| compound | space group | system | functional | result |
|---|---|---|---|---|
| Mg2PN3 | Cmc21 | +0.75% uniaxial strain parallel to [001] | HSE06 | longest distance from Mg to its first shell of neighbours 2.132 Å; mean transverse strain -0.196 % |
| MgPb3S4 (magnesium lead sulfide) | C2/m | ε_biax = +1% in the (001) plane | HSE06 | longest distance from Mg to its first shell of neighbours 2.758 Å; strain normal to the (001) plane -0.634 % |